Computed values

2H-molybdenum diselenide (space group No. 194) | r2SCAN + spin-orbit coupling (remark: The undoped crystal's own electrons and holes change the coefficient by 10 μV/K or more up to 10¹⁸ per cm³ at 900 K, and the second set's often at heavier doping and lower temperature too. Those values hang on the gap, and on giving electrons and holes the same relaxation time. r2SCAN usually makes a gap too narrow. HSE06 gives these bands a gap of 1.46 eV) | undoped conductivity over relaxation time (600 K) 0.00033 ×10¹⁸ per Ω m s | undoped conductivity over relaxation time (900 K) 0.019 ×10¹⁸ per Ω m s
ordered Mg$_{0.5}$Hg$_{0.5}$Se$_{0.5}$S$_{0.5}$ (space group No. 160) | r2SCAN + spin-orbit coupling (remark: The undoped crystal's own electrons and holes change the coefficient by 10 μV/K or more up to 10¹⁸ per cm³ at 900 K, and the second set's often at heavier doping and lower temperature too. Those values hang on the gap, and on giving electrons and holes the same relaxation time. r2SCAN usually makes a gap too narrow. HSE06 gives these bands a gap of 1.12 eV) | undoped conductivity over relaxation time (a, 600 K) 0.0049 ×10¹⁸ per Ω m s | undoped conductivity over relaxation time (a, 900 K) 0.088 ×10¹⁸ per Ω m s | undoped conductivity over relaxation time (c, 600 K) 0.0026 ×10¹⁸ per Ω m s | undoped conductivity over relaxation time (c, 900 K) 0.049 ×10¹⁸ per Ω m s